Computed values

4-layer GaSe with AbbA CaaC AbbA BaaB stacking, stacking listed bottom to top, anions in uppercase | optB86b-vdW (remark: not checked against measurements; sensitive to the choice of valence shells) | interlayer distance between the facing atomic planes of layers 1 and 2 from the bottom 3.212 angstrom | interlayer distance between the facing atomic planes of layers 2 and 3 from the bottom 3.209 angstrom | interlayer distance between the facing atomic planes of layers 3 and 4 from the bottom 3.245 angstrom
baddeleyite-type HfO2, W_Hf-Si_Hf, charge -1, spin 1/2, about C1 symmetry, nucleus: O with 2 Hf at 2.03 to 2.09 Å and 1 W at 2.09 Å, 2.09 Å from the atom with the most spin | r2SCAN on HSE06 geometries (remark: may be spin-contaminated) | quadrupolar coupling constant χ of oxygen-17 -2.22 MHz | N↑ − N↓ in the atom's Voronoi cell 0.080 electrons
adsorbate-free (1-102) surface of alpha-phase Al2O3, etch step CF3I(g) → CF3 (on 1 Al and 1 O) + I (on 2 Al) (CF3I breaking its C-I bond), 1.22 nm² supercell | HSE06-D3(BJ)//r2SCAN+rVV10 (remark: not checked against measurements) | reactant adsorption energy (negative if bound) -0.79 eV | E(product) − E(separated reactants) -2.09 eV
diamond cubic Si (Fd-3m), Se on Si's site next to Se on Si's site, charge +1, spin 1/2, about D3d symmetry, nucleus: Si with 4 Si at 2.35 to 2.36 Å, 4.45 Å from the atom with the most spin, mean of 6 alike | hybrid DFT (HSE06) (remark: probably depends on the cell's size; sensitive to the k-mesh; rough, as it's sensitive to the k-mesh; the isotropic part lacks core polarization) | ²⁹Si isotropic hyperfine coupling constant -9.33 MHz | A_dip(²⁹Si) (A∥ = A_iso + 2A_dip) 0.05 MHz